Simulation summary

## LiNbO3-type lithium tantalate, -1.6% isotropic strain within the (10-10) plane
r²SCAN results
static dielectric constant: 36.2
lab value: unstrained LiTaO3 (R3c): static permittivity = 47 (298 K)

## BaCaAuP in F-43m
WC results
K0: 51 GPa

## Cs2ZnGeTe4 in I-42m
HSE06 results
remark: without LO-TO splitting
highest Γ-point phonon frequency: 239 cm⁻¹

## Hf3Ru3BP2 in P-62m
PET-OMat-S (machine-learned potential) results
volume per atom: 14.4 Å³ per atom